Calculated properties

Q: What does r2SCAN give for HgRb₂F₄ [I4/mmm]?
A: The per cent change in a-axis length for a unit-cell volume change of 1 per cent is 0.40 and the percentage change in lattice constant c for a volume change of 1% is 0.19.

Q: What does r2SCAN give for In₂Ca₃P₄ [Pnnm]?
A: The Ca rms displacement from equilibrium along a, ⟨u_a²⟩^(1/2), at 298 K is 0.134 angstrom, the RMS atomic displacement (Ca, b axis, 298 K) is 0.098 angstrom, the rms displacement of Ca along c at 298 K is 0.093 angstrom, the In rms displacement from equilibrium along a, ⟨u_a²⟩^(1/2), at 298 K is 0.096 angstrom, the RMS atomic displacement (In, b axis, 298 K) is 0.086 angstrom and the rms displacement of In along c at 298 K is 0.092 angstrom.

Task: estimate the r²SCAN+rVV10 result for BiPS4 [Ibca] (remark: has imaginary modes; without LO-TO splitting).
Answer: top zone-centre optical mode 576 cm-1

Q: What does HSE06 + spin-orbit coupling give for p-type carriers in TiBa₂Se₃S [Immm]?
A: The maximum S²σ/τ at room temperature is 12 ×10¹⁰ W/(m K² s), the maximum S²σ/τ at 600 K is 33 ×10¹⁰ W/(m K² s) and the maximum S²σ/τ at 900 K is 52 ×10¹⁰ W/(m K² s).

Task: estimate the r2SCAN result for ErPdIn [P-62m].
Answer: SC gap with 4f magnetism ignored 0.41 meV, superconducting gap spread without 4f moments 39 %, London penetration depth in the absence of 4f moments 66 nm, ξ (no 4f moments) 120 nm, renormalized Sommerfeld coefficient γ_0(1 + λ_ep) 9.8 mJ/(K² mol of formula units) and spin-summed density of states at the Fermi energy 0.81 per eV per atom

Task: estimate the r2SCAN result for RhVO₄ (rhodium vanadate) [Cmcm] (at 300 kelvin).
Answer: phonon thermal conductivity in the a direction inside one 100 nm grain 13 W m⁻¹ K⁻¹, κ_L ∥ b (within one 100 nm grain) 12 W m⁻¹ K⁻¹ and κ_L along c in a single 100 nm grain 20 W m⁻¹ K⁻¹

Task: estimate the r²SCAN+rVV10 and PBEsol+U result for In₂MnBiS₆ [P2₁/m].
Answer: largest ω_LO among the polar modes 405 cm-1

Q: What does r²SCAN+rVV10 give for ordered W₀.₅Mo₀.₅Se₂ [P3̄m1]?
A: The average on-site IFC (W) is 374 N/m, the average on-site IFC (Mo) is 356 N/m and the average on-site IFC (Se) is 197 N/m.